Calculated properties

With r2SCAN meta-GGA, we obtain for Sc2PBi (R-3m) a density of states within about 0.4 eV of the Fermi energy of 0.330 states/eV per atom.

With DFT (PBEsol), we obtain for the Mg2Ni3In (11-20) surface (P6_3/mmc) (7.6 Å film) a specific surface energy of 1.48 J m-2.

With optB88-vdW, we obtain for Au substituting for Ag in Ba3Ag2 (R-3) (1 in 12) (remark: doubtful: it includes the strain energy of another functional's geometry) a ΔE_sub of -0.98 eV.

With HISS+SOC, we obtain for Ga7P3As3Sb (R3m) a theoretical maximum bandgap in the neighbourhood of the Fermi energy of 0.693 eV and a theoretical HOMO-LUMO energy gap ΔEHL of 0.693 eV.

With HSE06 hybrid DFT, we obtain for the K2NaCdF6 (100) surface (I4/m) (9.0 Å film) a theoretical band-gap energy of 0.00 eV.

Calculations on the (11-20) surface of CaGeO3 (R-3) (5.2 Å film) with vdW-DF3-opt2 yield an electron affinity (EA) of 3.35 eV.

Calculations on Ga substituting for In in CuInBrI3 (P1) (1 in 5) with DFT (PBEsol) yield a ΔE_sub of -0.05 eV.

With r2SCAN meta-GGA, we obtain for the MgZn2P2 (11-20) surface (P-3m1) (3.9 Å film) an E_vac − E_VBM of 5.24 eV.